First-principles data

Q: What does r²SCAN + T-matrix and Boltzmann transport give for substitutional Pb on the Si site (PbSi) in β-carborundum (neutral) (remark: this method missed its lab check; rough, as it's largely extrapolated to long waves)?
A: The lattice thermal conductivity κL (300 K, 1e21 defects/cm³) is 47.0 W/mK.